First-principles data

compound & symmetry & case & functional & remark & result \\
\hline
BN adsorbed on Ir(211) & - & - & optB88-vdW//rev-vdW-DF2 & the same calculation in rev-vdW-DF2 missed its lab check & formation energy (against BH3(g), NH3(g) and H2(g)) -1.85 eV \\
cubic niobium metal & Im-3m & pair made of zinc at a substitutional site and a single vacancy (Zn(Nb)–Vac(Nb)), in the lowest form on its migration path & DFT (PBEsol) & this method missed its lab check & lowest principal value of the elastic dipole (positive if it expands the crystal) -14.5 eV; middle principal value of the elastic dipole (positive if it expands the crystal) -14.5 eV; highest principal value of the elastic dipole (positive if it expands the crystal) -11.3 eV \\
a-SiO2 (4.1 OH/nm²) & - & bis(ethylcyclopentadienyl)ruthenium adsorbed on a full inhibitor layer of 1,2,4-triazole (bound by triazole + OH* → C2H2N3* + H2O; 3.4 per nm²), 1.45 nm² cell & transition-state theory on optB88-vdW//r²SCAN+rVV10 & not checked against measurements; one patch of a glass that a learned potential made; the slab has a lower form; with estimated vibrations & Arrhenius activation energy of molecular desorption (250 °C) 0.90 eV; log10 of the rate constant of molecular desorption in s⁻¹ (150 °C) 7.5; log10 of the rate constant of molecular desorption in s⁻¹ (250 °C) 9.5; log10 of the rate constant of molecular desorption in s⁻¹ (350 °C) 10.9 \\
amorphous multicomponent oxide with In, Ga and Zn cations in a mole ratio of 1:2:1 & - & O vacancy (charge +1; the missing O was bonded to 3 In; nearest metals In at 2.0 Å, In at 2.2 Å, In at 2.8 Å, Ga at 3.3 Å and Ga at 3.9 Å) & LAK on r²SCAN geometries & not checked against measurements; a learned potential made the glass; this form is never the stable one in HSE06 & standard deviation of the whole ESR pattern from In, Ga and H hyperfine splittings 307.1 mT; standard deviation of the whole ESR pattern from In, Ga and H hyperfine splittings (without the nucleus that adds most) 102.3 mT; participation ratio of the spin (as a share of a cell of about 170 atoms) 0.050 \\
electron-attachment-induced cleavage of vapor-phase WO2Cl into neutral WO2 and the atomic chlorine anion & - & - & CCSD(T)//ωB97X-D3(BJ) & not checked against measurements; some of this molecule's thresholds have a large triples correction & thermochemical threshold energy at 0 K 1.23 eV \\
I/Al(110) with 4.4 I atoms nm⁻² adsorbed on the originally clean surface & - & reaction HI(g) → I(surface) + 1/2 H2(g), 0.90 nm² cell & rev-vdW-DF2//r²SCAN+rVV10 & r2SCAN+rVV10 missed its lab check & mean reaction energy (from zero up to this coverage) -1.60 eV \\
ε-Cu3Sn & Pmmn & (101) top surface, current along [010], single crystal with fully diffuse surfaces, with the a axis shorter than b & r²SCAN + a Boltzmann size-effect model & not checked against measurements; its bulk resistivity comes from a calculation that missed its lab check & square-wire resistivity at 295 K (5 nm wide) 23.1 μΩ cm; square-wire resistivity at 295 K (10 nm wide) 14.8 μΩ cm; square-wire resistivity at 295 K (20 nm wide) 10.5 μΩ cm \\
Ge4Se3S & P-1 & Cu on Ge's site, an ordered alloy, on the 2i site with 1 S + 2 Se neighbours at a mean 2.53 Å & HSE06 hybrid DFT & - & distance from the Cu atom to its nearest neighbour, S (charge 0) 2.22 Å; displacement of the Cu atom from the lattice site (charge 0) 0.85 Å; distance from the Cu atom to its nearest neighbour, S (charge -1) 2.24 Å; displacement of the Cu atom from the lattice site (charge -1) 0.94 Å \\